Computed values

Y4Sc3InN8 (Imm2, #44), Sr incorporated on the Y sublattice (site 2 of 4), substituted fraction x = 1/8 by r2SCAN (remark: doubtful: the cells may differ in a second way, such as a distortion that only some of them made, so their differences needn't come from the stated change) -> calculated widest DOS gap near the Fermi level EF 0.897 eV, calculated HOMO-LUMO energy gap ΔEHL 0.000 eV
dittmarite-type KH2CoPO5 by GW (G0W0@r2SCAN) -> calculated widest DOS gap near the Fermi level EF 4.813 eV, calculated HOMO-LUMO energy gap ΔEHL 4.813 eV